ordered HgS₀.₅Te₀.₅ (space group Pmn2₁), 1.5 GPa
functional: PET-OMat-S (machine-learned potential)
lowest optical phonon at the zone centre (negative if imaginary): 11.90 cm⁻¹

Al₂CaNiZn (space group I4mm)
functional: HISS
lowest optical phonon at the zone centre (negative if imaginary): 122.2 cm⁻¹